Computed values

BaY2S4 (Pnma), at 300 K by r2SCAN+rVV10 -> lattice contribution to the thermal conductivity along a within one grain of size 100 nm 1.6 W m⁻¹ K⁻¹, intragrain lattice thermal conductivity along b for a grain size of 100 nm 3.7 W m⁻¹ K⁻¹, κ$_L$ along c in a single 100 nm grain 1.6 W m⁻¹ K⁻¹
Zr2Ni2GaBi (I-42d) by r2SCAN -> wavenumber of the highest-lying longitudinal polar phonon 261 cm⁻¹
BaBi$_2$F$_{12}$ (P$\bar{1}$) by r2SCAN+rVV10 (remark: without LO-TO splitting) -> highest phonon wavenumber at q = 0 (without LO–TO splitting) 608 cm⁻¹
RbH2PO2 (Pnma) by r2SCAN -> vibrational contribution to the free energy at 50 K 126 meV/atom, vibrational contribution to the free energy at 100 K 122 meV/atom, vibrational contribution to the free energy at 200 K 106 meV/atom, vibrational contribution to the free energy at 298 K 84 meV/atom, vibrational contribution to the free energy at 600 K -11 meV/atom, vibrational contribution to the free energy at 1000 K -182 meV/atom